Calculated properties

gaseous IrCp(vtms), name: (cyclopentadienyl)(vinyltrimethylsilane)iridium | ωB97X-D3(BJ) | Ir partial atomic charge (Hirshfeld): 0.15 e | charge on the Cp moiety from Hirshfeld population analysis: 0.01 e | Hirshfeld charge on the vinyltrimethylsilane ligand: -0.16 e